Computed values

1. Cu2 Si1 Te3 [Fdd2]: r2SCAN+rVV10 a-axis hole mass mh,a 0.32 m0, effective hole mass along the crystallographic c axis 0.34 m0, hole effective mass along the b axis 0.64 m0
2. Na3Y2RhO6 [C2/m]: r2SCAN meta-GGA hole mass 9° off the c-axis 5.5 m0, hole effective mass at 9° from the a* axis 6.3 m0, hole effective mass along the b axis 9.3 m0
3. Al1 Cu2 In1 Te4 [I-4]: r2SCAN+rVV10 hole effective mass in the ab plane 0.54 m0, effective hole mass along the crystallographic c axis 0.52 m0
4. U2O5 [C2/c]: r2SCAN+U effective hole mass along the crystallographic c axis 21 m0
5. Br6 In1 Mg1 Tm1 [P-31c]: r2SCAN+rVV10 hole effective mass in the ab plane 1.0 m0, effective hole mass along the crystallographic c axis 0.54 m0
6. Ca2 I2 Te1 [P-3m1]: r2SCAN+rVV10 hole effective mass in the ab plane 0.72 m0, effective hole mass along the crystallographic c axis 12 m0
7. Br6 Cu1 Ru1 [C2/m]: r2SCAN+rVV10 effective mass of holes at 13° to the ab-plane normal 5.9 m0, effective mass of holes at 13° to the a-axis 6.6 m0, hole effective mass along the b axis 7.1 m0
8. Cs2 O12 Pa3 Pu1 [R-3m]: r2SCAN meta-GGA hole effective mass in the ab plane 2.4 m0, effective hole mass along the crystallographic c axis 4.8 m0
9. Fr3Mn2Cl7 [I4/mmm]: r2SCAN+U+rVV10 hole effective mass in the ab plane 7.9 m0, effective hole mass along the crystallographic c axis 5.5 m0
10. Ag3 Cu3 P2 S8 [P1]: r2SCAN meta-GGA hole mass 19° off the c-axis 0.69 m0, hole mass 20° off the (010) normal 0.85 m0, hole effective mass at 9° from the a* axis 1.7 m0
11. Ag2 Cl2 F4 Ir1 [P-1]: r2SCAN meta-GGA hole mass 16° off the (010) normal 0.98 m0, hole mass 22° off the c-axis 1.3 m0, effective mass of holes at 23° to the a-axis 2.3 m0
12. Ba1 Li1 S3 Sm1 [Pnma]: r2SCAN meta-GGA a-axis hole mass mh,a 0.77 m0, hole effective mass along the b axis 1.5 m0, effective hole mass along the crystallographic c axis 1.6 m0
13. alpha-Zn3(PO4)2: r2SCAN meta-GGA hole effective mass along the b axis 2.7 m0, effective mass of holes at 3° to the ab-plane normal 3.6 m0, effective mass of holes at 3° to the a-axis 15 m0
14. Br3 F1 U1 [C2/m]: r2SCAN+rVV10 effective mass of holes at 3° to the a-axis 8.9 m0, hole effective mass along the b axis 14 m0, effective mass of holes at 3° to the ab-plane normal 21 m0
15. C12H8Cl2O9Pb2S2 [P-1]: r2SCAN+rVV10 hole mass mh at 10 degrees from [101] 1.9 m0, hole effective mass at 23° from the b axis 8.3 m0, hole effective mass at 20° from the a* axis 17 m0
16. Ag2 Cl2 F4 Pt1 [C2/m]: r2SCAN meta-GGA hole effective mass along the b axis 2.0 m0, hole effective mass at 13° from the a* axis 2.2 m0, hole mass 13° off the c-axis 15 m0
17. Li4Y3AsS8 [R-3m]: r2SCAN meta-GGA hole effective mass in the ab plane 0.58 m0, effective hole mass along the crystallographic c axis 1.1 m0
18. As1 Fe1 O6 V1 [P42nm]: r2SCAN+U hole effective mass in the ab plane 6.4 m0, effective hole mass along the crystallographic c axis 26 m0
19. C8H15NO6 [P1]: r2SCAN+rVV10 a-axis hole mass mh,a 1.6 m0
20. Cd1 H1 K2 S4 Sb1 [P-1]: r2SCAN+rVV10 hole mass mh at 3 degrees from [011] 1.3 m0, hole effective mass at 3° from the a* axis 3.3 m0, hole mass mh at 10 degrees from [01−1] 21 m0
21. C1 N4 Sr4 [Pnma]: r2SCAN meta-GGA a-axis hole mass mh,a 2.2 m0, hole effective mass along the b axis 12 m0, effective hole mass along the crystallographic c axis 39 m0
22. Mg3 O6 Te1 [R3]: r2SCAN meta-GGA hole effective mass in the ab plane 7.2 m0, effective hole mass along the crystallographic c axis 6.6 m0
23. La1 P3 Zn3 [Pnma]: r2SCAN meta-GGA effective hole mass along the crystallographic c axis 0.47 m0, hole effective mass along the b axis 0.64 m0, a-axis hole mass mh,a 0.98 m0
24. Br2 Cs2 Np1 Se2 [I4/mmm]: r2SCAN+rVV10 hole effective mass in the ab plane 0.45 m0
25. C7H7Br2N [P21/c]: r2SCAN+rVV10 [101] hole mass 1.9 m0, hole effective mass along the b axis 9.6 m0, hole mass mh at 13 degrees from [10−1] 24 m0
26. Cl2 O2 Pd1 [P-1]: r2SCAN+rVV10 hole mass 11° off the (010) normal 1.2 m0, effective mass of holes at 5° to the a-axis 2.9 m0
27. C17H16Br2N2 [P21]: r2SCAN+rVV10 effective mass of holes at 5° to the a-axis 4.1 m0, hole effective mass along the b axis 24 m0, effective mass of holes at 5° to the ab-plane normal 33 m0
28. C15H11NO2 [P21]: r2SCAN+rVV10 hole effective mass along the b axis 8.8 m0, a-axis hole mass mh,a 32 m0
29. Co1 Ge1 Ir1 O6 [P-31c]: r2SCAN+U hole effective mass in the ab plane 2.5 m0, effective hole mass along the crystallographic c axis 2.5 m0
30. F15 Fe1 Zr3 [R-3c]: r2SCAN+U hole effective mass in the ab plane 9.8 m0, effective hole mass along the crystallographic c axis 12 m0
31. RbPaAs2O6 [R-3]: r2SCAN meta-GGA hole effective mass in the ab plane 2.4 m0, effective hole mass along the crystallographic c axis 7.4 m0
32. KIBrF [R3m]: r2SCAN+rVV10 hole effective mass in the ab plane 2.0 m0, effective hole mass along the crystallographic c axis 7.6 m0